DFT results

Calculations on In2AlSb3 (space group I-4m2) (+1% biaxial strain in the (001) plane) with GGA-PBEsol yield a volume of 33.0 Å³ per atom.

With PET-OMat-S (machine-learned potential), we obtain for Cu6AlBi (space group Pmm2) a lowest optical phonon at the zone centre (negative if imaginary) of 63.72 cm⁻¹.

Calculations on Ge2ZrTiO6 (space group Fm-3m) with HSE yield a calculated smallest direct gap of 2.867 eV.

Calculations on Pb2CeWS6 (space group P4/mmm) with GGA-PBEsol yield a density of 6.177 g/cm³, a mean distance to the nearest neighbour of 2.560 Å, a lattice constant a of 5.018 Å, a lattice constant c of 9.938 Å and a mean distance from the Pb site to its 12 nearest neighbours of 3.541 Å.

With GGA-PBE, we obtain for SnSi2CGe2 (space group Cm) (-1.2% biaxial strain in the (001) plane) an energy relative to the unstrained cell of 2.808 meV/atom and a mean in-plane stress, positive in tension of -1.786 GPa.

With DFT-LDA, we obtain for In2AlP2As (space group I-4m2) a transverse speed of sound in a polycrystal of 2.789 km/s and an elastic Debye temperature of 321.4 K.

With DFT-LDA, we obtain for SrSnO2 (space group P4mm) (remark: doubtful) a hole mass (harmonic mean over directions) of 0.505 m_e.

Calculations on a nanosheet of ordered GeS0.5Se0.5 with DFT-LDA yield an ionization energy of 4.51 eV.